DFT results

At the r2SCAN level, CaBa2O3 (space group Fddd) shows a theoretical density of 5.38 g/cc, a ΔE vs. competing phases of 84 meV per atom and a cohesive energy (E_coh) of 5.27 eV/atom.
According to the RPA on the volume (on r2SCAN's orbitals), RbSbF6 (space group R-3) has a V0 (RPA) of 15.89 A^3/atom.
According to DD-r2SCANH with spin-orbit coupling, wolframite-type WMgO4 has a theoretical band gap Eg of 5.86 eV. Experiment gives it a band gap of 4.06 eV (wolframite, direct, optical absorption).
At the AFQMC on cohesion (against r2SCAN) level, ZrSn2O6 (space group P-31m) shows an AFQMC correction to E_coh of 0.07 eV/atom.